Calculated properties

Formula, System, Method, Remark, Result
adsorbed Cl atom on the Si-terminated NiSi2(111) surface precovered with 7.8 O atoms/nm², surface cell area 1.15 nm², rev-vdW-DF2, the surface itself rearranges; the layer rearranges into a lower form than its reference; an adsorbed state may be short-lived; the layer has a lower arrangement that the search missed; the search may have missed a lower arrangement of the layer; may include a further rebuilding of the surface, shortest bond from adsorbate Cl to surface Si 2.08 Å
Cl adatom on Si-terminated tetragonal WSi2(112) at an initial F coverage of 9.6 nm⁻², surface cell area 1.24 nm², rev-vdW-DF2, "the surface itself rearranges; the layer rearranges into a higher form than its reference, and a lower one may exist; may include a further rebuilding of the surface", shortest bond from adsorbate Cl to surface Si 2.32 Å; shortest bond from adsorbate Cl to surface W 2.58 Å
"Cl on tetragonal MoSi2(112), Si-terminated and precovered with 4.0 PF3 fragments/nm²", surface cell area 1.24 nm², rev-vdW-DF2, the surface itself rearranges; the layer rearranges into a lower form than its reference; an adsorbed state may be short-lived; the layer has a lower arrangement that the search missed; the search may have missed a lower arrangement of the layer, shortest bond from adsorbate Cl to surface Si 2.11 Å
atomic Cl adsorbed on Ni/Si-terminated NiSi(111) precovered with 5.2 I per nm², 1.16 nm² cell, rev-vdW-DF2, "the layer rearranges into a higher form than its reference, and a lower one may exist", shortest bond from adsorbate Cl to surface Si 2.08 Å